GGA-PBEsol predicts that quaternary Heusler CoFeCrGe has a bulk modulus of 242 GPa. SevenNet-l3i5 (machine-learned potential) predicts that PbCdCu2SeS3 (P1, triclinic) has a bulk modulus of 55 GPa.